r²SCAN run on Au3CuAg2 (C2/m) (remark: without LO-TO splitting) finished: top zone-centre optical mode = 168 cm⁻¹
PET-MAD-S 1.6 (machine-learned potential) run on TaVS5 (P-1) finished: GH = 50.05 GPa, aggregate Young's modulus Y (VRH) = 117.6 GPa, isotropic Poisson ratio (VRH) = 0.175, vL (polycrystal) = 5.100 km s⁻¹, polycrystalline shear wave velocity = 3.201 km s⁻¹, elastic Debye temperature θD = 392.9 K
HISS run on ordered EuCuSi0.5Ge0.5 (P-6m2), at the lattice parameters of Ca2Cu2SiGe (remark: doubtful: it relaxed to a cell whose proportions differ from the given one's by over 8%) finished: density of states N(E) averaged over approximately EF ± 0.2 eV = 0.472 states/eV per atom, spin polarisation in the vicinity of the Fermi level = 12.23 %, maximum spin magnetic moment on a single atom = 6.920 Bohr magnetons
HSE06 run on PdPtAu2Cu2In2 (C222) finished: cell volume per atom = 16.2 Å³ per atom
LDA run on MgAgZn2 (I4/mmm) finished: cell volume per atom = 15.0 Å³ per atom
revTPSS run on Ti3Sn (Pm-3n) finished: calculated energy gap = 0.00 eV
PET-OMat-S (machine-learned potential) run on ordered BaSe0.5Te0.5 (P4/mmm) finished: mean phonon thermal conductivity κph at a temperature of 300 K = 2.377 W/m-K, lattice contribution to the thermal conductivity normal to the c axis at 300 K = 2.449 W/m-K, phonon thermal conductivity along the c-axis at 300 K = 2.231 W/m-K, average lattice thermal conductivity of the isotopically pure crystal at 300 K = 2.398 W/m-K
MACE-MPA-0 (machine-learned potential) run on PtMn (P4/mmm), uniaxial [001] strain of +1.6%, laterally clamped finished: frequency of the highest optical mode at Γ in the computed cell = 216.3 cm⁻¹, strain-induced change in total energy = 3.644 meV per atom, σ (uniaxial, tension positive) = 4.771 GPa
AM05 run on Pt2SO (Fmmm) (remark: doubtful: it includes the strain energy of another functional's geometry) finished: energy relative to the composition-weighted average of PtS and PtO in their P42/mmc forms = 56.56 meV per atom
HSE06 run on CaNi2Si (P63/mmc) finished: density of states N(E) averaged over approximately EF ± 0.2 eV = 0.400 states/eV per atom
MACE-MPA-0 (machine-learned potential) run on β-CuAlO2 finished: lowest zone-center optical phonon frequency (negative if imaginary) = 36.23 cm⁻¹
SOGGA run on ordered Al0.25In0.75Se (Pm-3m) (remark: doubtful: the cell and its end members may not have kept one structure) finished: energy relative to the composition-weighted average of InSe and AlSe in their Fm-3m forms = 35.74 meV per atom